## O interstitial near the amorphous HfO2/monolayer MoS2 interface, 0.1 Å into the monolayer MoS2 from interface 1, bonded to 1 S at charge 0, bonded to 1 H + 1 Hf at charge -2
HSE06+D3(BJ) results
remark: one site in one model; this method missed its lab check
isotropic Mo-95 hyperfine coupling of the atom with the most spin (charge state -1): 18.7 MHz

## S vacancy near the interface of amorphous SiO2 on single-layer MoS2, interface 1, 1.5 Å into the single-layer MoS2, bonded to 3 Mo
HSE06+D3(BJ) results
remark: one site in one model; this method missed its lab check
isotropic Mo-95 hyperfine coupling of the atom with the most spin (charge state -2): 35.4 MHz